According to rev-vdW-DF2//r2SCAN+rVV10, the etch step (*Ge)GeBr3 → *GeBr + GeBr2(g) (GeBr2 leaving) on (111)-oriented germanium in which every top surface atom carries one H atom (lateral cell size: 1.25 nm²) (remark: r2SCAN+rVV10 missed its lab check on desorption) has a ΔE for the reaction giving separated products of 0.82 eV. At the r2SCAN+rVV10//rev-vdW-DF2 level, the reaction N2H4* → 2 NH2* on Mo(110) precovered with 2.3 acac per nm² (1.75 nm² cell, acac: acetylacetonate) (remark: not checked against measurements; the layer rearranges into a lower form than its reference; the layer has a lower arrangement that the search missed) shows a reaction energy for separately adsorbed reactants and products of -2.52 eV. At the PBE0-D3(BJ) on r2SCAN+rVV10 geometries level, the reaction Mg-O + HF → Mg-F + H-O of one molecule with one Mg-O bond in MgAl₂O₄ in the amorphous state (typical-bond average, N = 3) (remark: the same calculation in r2SCAN+rVV10 missed its lab check on reaction energies; a learned potential made the glass; the search is unsure in glasses with a metal; many such bonds gave no path) shows an energy of reaction from the separated gas molecule and glass, negative when energetically favored of -0.76 eV. According to r2SCAN+rVV10//rev-vdW-DF2, the reaction Zr(CH3CH(CH2)CH3)Br3* → Zr(CH3C(CH2)CH3)Br3* + H* on Al-terminated D023-ZrAl3(110) (remark: this method puts whole depositions too far uphill) has a reaction energy for separately adsorbed reactants and products of 0.05 eV. According to optB88-vdW//rev-vdW-DF2, the reaction C2H2* → 2 CH* on Al/Cu-terminated η2-CuAl(001) (axes b < c < a) (remark: not checked against measurements) has a reaction energy for separately adsorbed reactants and products of 0.34 eV. According to rev-vdW-DF2, the reaction Hf(CH₃)₂* + H* → Hf(CH₃)* + CH₄* on the Hf/N-terminated HfN(100) surface (remark: this method puts whole depositions too far uphill) has a reaction energy for separately adsorbed reactants and products of 1.09 eV. At the r2SCAN+rVV10 level, the reaction Cl* + H* → HCl (ligand's removal by adsorbed hydrogen; following HCl → Cl* + H*) on adsorbate-free Cu(111) (0.88 nm² simulation cell) (remark: not checked against measurements) shows an overall reaction energy, products separated of 1.67 eV, an energy of reaction to the adsorbed products (desorption not included) of 1.43 eV and an energy needed to release the adsorbed product into the gas phase of 0.24 eV. At the r2SCAN+rVV10//rev-vdW-DF2 level, NH₃(a) → NH₂(a) + H(a) on RuAl(110)-Al/Ru (remark: not checked against measurements; the slab's lower magnetic state isn't used) shows a reaction energy for separately adsorbed reactants and products of -0.36 eV. At the r2SCAN+rVV10//rev-vdW-DF2 level, the reaction CHCHC* → CHC* + CH* on Ni-terminated δ-Ni2Si(100) (axes b < a < c) precovered with 15.3 Si per nm² (1.05 nm² cell) (remark: not checked against measurements) shows a reaction energy for separately adsorbed reactants and products of -0.12 eV. According to RPBE//rev-vdW-DF2, the surface reaction cod* + O* → cyclo[CCH₂CH₂CHCHCH₂CH₂CH]* + OH* on the (100) facet of Rh (cod: 1,5-cyclooctadiene) (remark: not checked against measurements) has a reaction energy for separately adsorbed reactants and products of -0.35 eV. At the r2SCAN+rVV10 level, the etch step *NH2 + *NH → *N + NH3(g) (NH3 forming from NH2 and a neighbouring NH; once the site has reacted with 3 HF) on bare ZrN(100) (1.36 nm² cell) (remark: not checked against measurements; its electronic state is in doubt; the initial surface may have a lower form) shows a ΔE_rxn including desorption of the products of 1.01 eV and a ΔE_rxn before desorption of the products of -0.59 eV. According to RPBE//rev-vdW-DF2, the elementary step Ti(CH₃CH(CH₃)O)4(ads) → Ti(CH₃CH(CH₃)O)3(ads) + CH₃CH(CH₃)O(ads) on the Si/Ti termination of Ti₅Si₃(0001) (remark: this method puts whole depositions too far uphill; the program warned about an electronic state) has a reaction energy for separately adsorbed reactants and products of -1.23 eV. At the optB88-vdW//rev-vdW-DF2 level, the reaction MoOBr3* → MoBr3* + O* on Si-terminated Mo5Si3(110) (remark: this method puts whole depositions too far uphill) shows a reaction energy for separately adsorbed reactants and products of -1.25 eV. At the r2SCAN+rVV10//rev-vdW-DF2 level, COOH* → CO* + OH* on the Al/Cu-terminated θ-CuAl₂(101) surface (remark: not checked against measurements) shows a reaction energy for separately adsorbed reactants and products of -0.41 eV. At the RPBE//rev-vdW-DF2 level, adsorbed SiI reacting with adsorbed H to give adsorbed HI and adsorbed Si on Si-terminated HfSi(210) (axes b < c < a) (remark: not checked against measurements) shows a reaction energy for separately adsorbed reactants and products of 0.83 eV. According to RPBE//rev-vdW-DF2, the reaction TaHCp2* → TaH(Cp)* + (Cp)* on N-terminated ε-TaN(10-11) (remark: this method puts whole depositions too far uphill; an adsorbate's ring lies on the surface, and has nearly left its metal) has a reaction energy for separately adsorbed reactants and products of -0.93 eV. At the HSE06-D3(BJ)//r2SCAN+rVV10 level, the etch step *Al + *NH2 + HBr(g) → *Al-Br + NH3(g) (HBr turning NH2 into NH3; once the site has reacted with 2 HBr) on bare AlN(10-10) (0.93 nm² cell) (remark: not checked against measurements; other bonds change too) shows a reaction energy from separated reactants to separated products at the most favorable site found of 0.46 eV. According to r2SCAN+rVV10, the ligand transfer O* + BF3 → O-BF2* + F*, which hands F to a top Sn atom (originally bonded to 5 O) on bare rutile SnO2(110) (1.29 nm² cell) (remark: not checked against measurements; sensitive to the slab's thickness) has a lowest reaction energy found among the sites, separated reactants to product of -1.84 eV. At the RPBE//r2SCAN+rVV10 level, the etch step Cl(g) → Cl (on its neighbour Si), with the surface's Si-Si parted (the first reaction of Cl• near the Si-Si dimer bond of (*O)(*Si)(*SiCl)SiCl; O inserted in one of its back bonds) on Si(100)-(2×1), with one Cl on each dimer atom (1.18 nm² cell) (remark: not checked against measurements; without the halogen atom's spin-orbit coupling) shows an E(product) − E(separated reactants) of -0.78 eV. According to optB88-vdW//rev-vdW-DF2, the fragmentation of adsorbed Al(CH₂CHCH₂)I into AlI and CH₂CHCH₂ adspecies on Al-terminated Ni₂Al₃(10-11) (remark: this method puts whole depositions too far uphill) has a reaction energy for separately adsorbed reactants and products of -0.31 eV. According to r2SCAN+rVV10//rev-vdW-DF2, Cp–SiH bond breaking, cyclo[CH(SiH)CHCHCHCH]* → (Cp)* + SiH*, on Si/Ti-terminated C54 TiSi₂ (131) (lattice parameters a < b < c) (remark: not checked against measurements) has a reaction energy for separately adsorbed reactants and products of -0.98 eV. According to r2SCAN+rVV10//rev-vdW-DF2, the reaction N2H4* → NH2NH* + H* on Ir(211) precovered with 12.8 F per nm² (1.09 nm² cell) (remark: not checked against measurements; the layer rearranges into a higher form than its reference, and a lower one may exist) has a reaction energy for separately adsorbed reactants and products of 1.20 eV. According to HSE06-D3(BJ)//r2SCAN+rVV10 with a ωB97M-V cluster correction, the etch step (*N)2(*NH)SiCl + HF(g) + NH3(g) → (*N)2SiClF + *NH2 + NH3(g) (HF breaking the Si-N back bond (to *NH), with NH3 as the proton's relay) on β-Si₃N₄(0001) at surface densities of 6.0 Cl nm⁻² and 6.0 NH nm⁻² (lateral cell size: 1.50 nm²) (remark: not checked against measurements; other bonds change too; the path runs on past a lower adduct) has a reaction energy ΔEr (free reactants → free products) of 1.43 eV, an E(adsorbed products) − E(separated reactants) of 1.22 eV and an energy required to desorb the volatile reaction product of 0.21 eV. At the RPBE//rev-vdW-DF2 level, the reaction C2H5* → CH3* + CH2* on Al-terminated NiAl(100) (remark: not checked against measurements) shows a reaction energy for separately adsorbed reactants and products of -0.54 eV.